First-principles data

Task: estimate the r²SCAN result for half-Heusler ThNiSn.
Answer: stiffness matrix element C11 227 GPa, stiffness matrix element C12 44.6 GPa and stiffness matrix element C44 36.1 GPa

Task: estimate the r²SCAN+U+rVV10 and HSE06 result for V2OF7 (Cm).
Answer: stiffness matrix element C11 15.8 GPa, stiffness matrix element C12 5.7 GPa, stiffness matrix element C13 5.2 GPa, stiffness matrix element C22 33.1 GPa, stiffness matrix element C23 4.7 GPa and stiffness matrix element C33 11.7 GPa

Q: What does r²SCAN give for Ag2Ga2SeS3 (C2)?
A: The stiffness matrix element C46 is -5.9 GPa.

Q: What does r²SCAN give for Ca2ScAlS5 (Cmc21)?
A: The stiffness matrix element C44 is 30.6 GPa, the stiffness matrix element C55 is 35.8 GPa and the stiffness matrix element C66 is 36.1 GPa.